Ba8Cu3Au (No. 12) / PET-MAD-S 1.6 (machine-learned potential) / polycrystalline transverse sound velocity 1.401 km/s / θ_D from the mean sound velocity 135.0 K
Ba2TiOS3 (No. 71) / PBEsol+U / polycrystalline transverse sound velocity 2.738 km/s / θ_D from the mean sound velocity 324.9 K
Ti2FeB6 (No. 166) / DFT-PBEsol / polycrystalline transverse sound velocity 6.392 km/s / θ_D from the mean sound velocity 1044 K
CoRh2Au (No. 119) / DFT-HSE06 / polycrystalline transverse sound velocity 2.027 km/s / θ_D from the mean sound velocity 277.4 K